As measured, undoped CdGeP2 (chalcopyrite, I-42d) has a band gap of 1.8 eV (298 K). Within DSH, a silicon dopant on a cadmium site in chalcopyrite CdGeP$_2$ (1/10 substitution) is found to have a calculated largest eigenvalue gap in the neighborhood of the Fermi level of 1.110 eV. Within DFT (LDA), a neutral Zn-on-Sn antisite in BaSrZn2Sn2 (space group P-3m1) (24-atom cell) is found to have a N(E) within ~0.4 eV of E$_F$ of 0.357 states/eV per atom. Within DFT (PBEsol), tetragonal ordered Sn$_{0.5}$Si$_{0.5}$O$_2$ (space group I4$_1$md) is found to have a volume of 10.0 A^3/atom. Within GAM, trigonal SrCoAsO$_6$ (11$\bar{2}$0) (space group P312) (film thickness 7.3 Å) is found to have a net magnetic moment μ of 0.22 μB/atom. Within GAM, tetragonal Co$_2$NiAg (110) (space group P4mm) (film thickness 5.5 Å) (remark: doubtful: it includes the strain energy of another functional's geometry) is found to have a γ$_{surf}$ of 1.50 J/m². Within hybrid DFT (HSE06), cubic HfSeTe (001) (space group F$\bar{4}$3m) (film thickness 10.9 Å) (remark: doubtful: it includes the strain energy of another functional's geometry) is found to have a γ$_{surf}$ of 0.39 J/m². A vanadium dopant on a tungsten site in hP12-WB$_2$ (1/16 substitution) was studied in r2SCAN+rVV10, where its N(E) within ~0.4 eV of E$_F$ equals 0.254 states/eV per atom. Within hybrid DFT (HSE06), a neutral boron interstitial in orthorhombic SrCu$_2$Al$_3$ (space group Cmcm) (24-site supercell) is found to have a N(E) within ~0.4 eV of E$_F$ of 0.263 states/eV per atom.